Computed values

[HSE06] CoCN2 (space group P63/mmc), -3% biaxial strain in the (0001) plane: calculated band gap Eg = 0.00 eV
[HSE06] BaRhIrGa2 (space group No. 119): calculated band gap Eg = 0.00 eV
[DD-r2SCANH] BaPtTeO6 (space group P312): calculated band gap Eg = 4.95 eV
[LDA] InAl4Sb4As (space group R3m): calculated band gap Eg = 0.00 eV
[optPBE-vdW] YSCl (space group No. 59): calculated band gap Eg = 2.90 eV
[vdW-DF-cx] Zn3CdGa2P2N8 (space group No. 1): calculated band gap Eg = 1.80 eV
[HISS] beta-ZrSi (space group Cmcm), +1% biaxial strain in the (010) plane: calculated band gap Eg = 0.00 eV [measured: unstrained ZrSi (B27, Pnma): band gap = 0 eV (metallic, no gap)]
[PBEsol+D3] Cs3Bi3Te2SSe3 (space group Cm): calculated band gap Eg = 0.95 eV
[LDA] KTlS3 (space group No. 36): calculated band gap Eg = 0.60 eV
[LDA] SrAl4S7 (space group No. 15), -1% [010] uniaxial strain: calculated band gap Eg = 2.54 eV
[HSE06] Mg3Zn2Se2Te3 (space group No. 160), (10-10)-plane biaxial strain: +3%: calculated band gap Eg = 1.60 eV
[B1WC] B2BrI5 (space group No. 6), pressure: 2 GPa: calculated band gap Eg = 3.38 eV
[r2SCAN] MgLu2HfO6 (space group No. 148), cell parameters taken from MgLa2HfO6: calculated band gap Eg = 4.30 eV
[r2SCAN] Sc2SiGeO7 (space group No. 8), (001)-plane biaxial strain: -2.25%, cell clamped out of plane: calculated band gap Eg = 5.32 eV
[SOGGA] Al4P3Sb (space group No. 160): calculated band gap Eg = 0.00 eV
[GW (G0W0@r2SCAN)] zinc-blende CdSe (space group F-43m): calculated band gap Eg = 1.54 eV [measured: band gap = 1.7 eV (zincblende, 300 K)]
[mTASK] Sn3Si2 (space group No. 141): calculated band gap Eg = 0.37 eV
[r2SCAN] Cs2LaAgI6 (space group No. 164): calculated band gap Eg = 2.95 eV
[HSEsol] ZnYSn2 (space group No. 123): calculated band gap Eg = 0.00 eV
[HSE06] LuRhH6 (space group No. 166), cell parameters taken from LaRhH6: calculated band gap Eg = 2.22 eV
[LDA] Hf2CrN (space group No. 194) (remark: not the ground state): calculated band gap Eg = 0.00 eV
[HSE06] Al2Ga2SbAs3 (space group No. 25), (001)-plane biaxial strain: +0.75%: calculated band gap Eg = 1.21 eV
[PBEsol] Mn2RhB2 (space group Cmmm), +1.5% shear strain between [010] and [001]: calculated band gap Eg = 0.00 eV
[r2SCAN] Pb2GeSi5 (space group P3m1), on the lattice of Sn2GeSi5: calculated band gap Eg = 0.00 eV